Br2ClIn [C2], 2D slab, 1 layer thick | HSE06+D3 | average nearest-neighbor distance ⟨dNN⟩: 2.613 Å | vertical distance between the top and bottom atoms: 3.166 Å | cell parameter a: 6.639 Å | unit-cell parameter b: 11.67 Å
HfN2V2W (110) surface [P4mm], 8.7 Å slab | r2SCAN | average nearest-neighbor distance ⟨dNN⟩: 2.062 Å | distance between the top and bottom atomic planes of the slab: 6.897 Å | minimum interatomic distance: 1.928 Å
NbRhTaTi (110) surface [F-43m], 8.9 Å slab | r2SCAN | average nearest-neighbor distance ⟨dNN⟩: 2.666 Å | distance between the top and bottom atomic planes of the slab: 6.994 Å | minimum interatomic distance: 2.627 Å
SnPt2S2Se4 [C2/m], sheet, 2 layers | HSE06+D3 | average nearest-neighbor distance ⟨dNN⟩: 2.450 Å | vertical distance between the top and bottom atoms: 8.661 Å | mean interlayer spacing ⟨d⟩: 5.752 Å
WTaAs3 [C2/m], (100) surface, 5.5 Å film | r2SCAN | average nearest-neighbor distance ⟨dNN⟩: 2.560 Å | distance between the top and bottom atomic planes of the slab: 3.435 Å | minimum interatomic distance: 2.532 Å
LaPt3Sb (100) surface [I4mm], 8.3 Å slab | r2SCAN | average nearest-neighbor distance ⟨dNN⟩: 2.682 Å | distance between the top and bottom atomic planes of the slab: 7.823 Å | minimum interatomic distance: 2.542 Å
FeCoNi2 [P-3m1], (11-20) surface, 6.2 Å film | r2SCAN | average nearest-neighbor distance ⟨dNN⟩: 2.391 Å | distance between the top and bottom atomic planes of the slab: 5.048 Å | minimum interatomic distance: 2.296 Å
CeCuOTe (100) surface [P4/nmm], 8.1 Å slab | PBEsol | average nearest-neighbor distance ⟨dNN⟩: 2.356 Å | distance between the top and bottom atomic planes of the slab: 6.176 Å | minimum interatomic distance: 2.160 Å
Tl4InI5 [Immm], (010) surface, 13.7 Å film | HSE06 | average nearest-neighbor distance ⟨dNN⟩: 3.364 Å | distance between the top and bottom atomic planes of the slab: 10.55 Å | minimum interatomic distance: 3.286 Å
CuMoNi (11-20) surface [P-6m2], 4.1 Å slab | r2SCAN | average nearest-neighbor distance ⟨dNN⟩: 2.515 Å | distance between the top and bottom atomic planes of the slab: 2.671 Å | minimum interatomic distance: 2.515 Å
AlAs2Hf6 (10-10) surface [P-62m], 12.5 Å slab | r2SCAN | average nearest-neighbor distance ⟨dNN⟩: 2.744 Å | distance between the top and bottom atomic planes of the slab: 10.87 Å | minimum interatomic distance: 2.669 Å
tantalum (0001) surface [P6_3/mmc], 9.3 Å slab | r2SCAN | average nearest-neighbor distance ⟨dNN⟩: 2.759 Å | distance between the top and bottom atomic planes of the slab: 8.693 Å | minimum interatomic distance: 2.674 Å
CdLi2Tl (110) surface [F-43m], 7.1 Å slab | PBEsol | average nearest-neighbor distance ⟨dNN⟩: 2.866 Å | distance between the top and bottom atomic planes of the slab: 5.098 Å | minimum interatomic distance: 2.843 Å
AuIrTi (100) surface [C2/m], 8.7 Å slab | r2SCAN | average nearest-neighbor distance ⟨dNN⟩: 2.648 Å | distance between the top and bottom atomic planes of the slab: 7.374 Å | minimum interatomic distance: 2.564 Å
Ag5Ti2 (110) surface [I4/mmm], 8.2 Å slab | r2SCAN | average nearest-neighbor distance ⟨dNN⟩: 2.815 Å | distance between the top and bottom atomic planes of the slab: 6.269 Å | minimum interatomic distance: 2.723 Å
Ge2SeSnTe2 (010) surface [Cm], 4.2 Å slab | PBEsol | average nearest-neighbor distance ⟨dNN⟩: 2.776 Å | distance between the top and bottom atomic planes of the slab: 2.502 Å | minimum interatomic distance: 2.750 Å
In2Mg6Zn (10-10) surface [P-62m], 7.0 Å slab | r2SCAN | average nearest-neighbor distance ⟨dNN⟩: 2.898 Å | distance between the top and bottom atomic planes of the slab: 5.066 Å | minimum interatomic distance: 2.794 Å
IrPtSi2Zr2 (100) surface [Pmn2_1], 5.8 Å slab | r2SCAN | average nearest-neighbor distance ⟨dNN⟩: 2.498 Å | distance between the top and bottom atomic planes of the slab: 4.303 Å | minimum interatomic distance: 2.302 Å
TiNi2CuAl2 [Amm2], (010) surface, 4.2 Å film | r2SCAN | average nearest-neighbor distance ⟨dNN⟩: 2.452 Å | distance between the top and bottom atomic planes of the slab: 2.405 Å | minimum interatomic distance: 2.389 Å
tungsten diphosphide (010) surface [C2/m], 7.9 Å slab | r2SCAN | average nearest-neighbor distance ⟨dNN⟩: 2.384 Å | distance between the top and bottom atomic planes of the slab: 6.512 Å | minimum interatomic distance: 2.206 Å
AgSb2Te4 [R-3m], 2D slab, 2-layer | r²SCAN+D3(BJ) | average nearest-neighbor distance ⟨dNN⟩: 2.965 Å | vertical distance between the top and bottom atoms: 24.11 Å | mean interlayer spacing ⟨d⟩: 13.55 Å
O2PbS2SrZn2 [P3m1], 2D slab, 2-layer | rev-vdW-DF2 | average nearest-neighbor distance ⟨dNN⟩: 2.168 Å | vertical distance between the top and bottom atoms: 21.39 Å | mean interlayer spacing ⟨d⟩: 11.93 Å
Al4CuNiRu2 (100) surface [I4mm], 10.0 Å slab | r2SCAN | average nearest-neighbor distance ⟨dNN⟩: 2.496 Å | distance between the top and bottom atomic planes of the slab: 8.266 Å | minimum interatomic distance: 2.424 Å
PdRu4Si5 (101) surface [P4/mmm], 11.4 Å slab | r2SCAN | average nearest-neighbor distance ⟨dNN⟩: 2.403 Å | distance between the top and bottom atomic planes of the slab: 12.06 Å | minimum interatomic distance: 2.287 Å